DFT results

Formula, Symmetry, System, Method, Remark, Result
Mg2Ge3O8, P4332, "ion: Mg, by: interstitial, directions: 1", "HSE06 (on a learned potential's structures, which DFT didn't relax again where its forces were small, with any size correction from that potential's own relaxations, and in HSE06's lattice)", here with no correction for the supercell's size, "migration barrier for interstitial Mg along the easiest path, by HSE06 2.42 eV"
magnesium heptaboride (MgB7), Imma, -, r2SCAN meta-GGA, -, shear modulus 195 GPa; Young's modulus 435 GPa
Sc6GaN6, I4/mmm, -, r2SCAN meta-GGA, -, volume 11.8 Å³/atom
Hf4AsN4Te, Pmmm, -, r2SCAN meta-GGA, -, magnetic moment 0.00 μB/atom
MnFeCo2, P4/mmm, interstitial H, r2SCAN meta-GGA, -, binding energy of one added H atom -0.05 eV; volume that one added H atom takes up 3.9 Å³; change of the cell's net moment with one H atom added 0.69 μB; net moment lost on adding one H atom -0.69 μB
Sc6Mg6ReAu11Sn12, Pm, -, r2SCAN meta-GGA, -, density 8.61 g/cm³; energy above competing phases 69 meV/atom; cohesive energy 3.86 eV/atom; states at Fermi level 0.41 per eV per atom
magnesiochromite (magnesium chromite), -, (310) surface plane, r2SCAN meta-GGA, may be polar, surface energy 2.04 J/m2
Sr3TiN3H, Cmcm, -, r²SCAN+rVV10, -, bulk modulus 55 GPa